First-principles data

1. MgCdZn2Te4 (R3m): r2SCAN ε∞ (r2SCAN) 6.99